Computed values

NaMg<sub>2</sub>CoH<sub>8</sub> (P-3m1) / r2SCAN / distance between the nearest cobalt and hydrogen atoms 1.50 angstrom / distance between the nearest magnesium and hydrogen atoms 1.80 angstrom / distance between the nearest sodium and hydrogen atoms 2.64 angstrom
Pt<sub>11</sub>Ga<sub>5</sub> (P2/m) / r2SCAN / distance between the nearest platinum and gallium atoms 2.53 angstrom / Pt–Pt nearest-neighbor distance 2.73 angstrom
Sc<sub>10</sub>Ge<sub>3</sub>Bi<sub>3</sub> (P-62m) / r2SCAN / distance between the nearest scandium and germanium atoms 2.79 angstrom / Sc–Sc nearest-neighbor distance 2.81 angstrom / distance between the nearest scandium and bismuth atoms 2.86 angstrom
K<sub>2</sub>MnSn<sub>3</sub>O<sub>8</sub> (R3m) / r2SCAN+U / distance between the nearest tin and oxygen atoms 2.07 angstrom / distance between the nearest manganese and oxygen atoms 2.10 angstrom / distance between the nearest potassium and oxygen atoms 2.58 angstrom
Ti2NbNi2 (P4/mbm) / r2SCAN / Ni–Ni nearest-neighbor distance 2.52 angstrom / distance between the nearest titanium and nickel atoms 2.53 angstrom / distance between the nearest niobium and nickel atoms 2.80 angstrom
SrF2 (P-62m) / r2SCAN / distance between the nearest strontium and fluorine atoms 2.41 angstrom
TaNbW<sub>4</sub> (C2/m) / r2SCAN / W–W nearest-neighbor distance 2.73 angstrom / distance between the nearest niobium and tungsten atoms 2.80 angstrom / distance between the nearest tantalum and tungsten atoms 2.80 angstrom
Mn<sub>2</sub>Co<sub>2</sub>Ir<sub>2</sub>AlSi (P-4m2) / r2SCAN / distance between the nearest iridium and silicon atoms 2.50 angstrom / distance between the nearest manganese and iridium atoms 2.50 angstrom / distance between the nearest manganese and cobalt atoms 2.52 angstrom / distance between the nearest cobalt and aluminum atoms 2.55 angstrom
Ag<sub>3</sub>Sn<sub>4</sub> (C2/m) / r2SCAN / Ag–Ag nearest-neighbor distance 2.77 angstrom / distance between the nearest silver and tin atoms 2.83 angstrom
Ni2Cu3Al (Cmmm) / r2SCAN / distance between the nearest nickel and aluminum atoms 2.47 angstrom / distance between the nearest nickel and copper atoms 2.47 angstrom / Cu–Cu nearest-neighbor distance 2.50 angstrom
Ag3Zn4 (I4/mmm) / r2SCAN / Zn–Zn nearest-neighbor distance 2.64 angstrom / distance between the nearest silver and zinc atoms 2.75 angstrom
Ca<sub>3</sub>Au<sub>4</sub>Zn<sub>4</sub> (Immm) / r2SCAN / distance between the nearest gold and zinc atoms 2.62 angstrom / distance between the nearest calcium and gold atoms 3.08 angstrom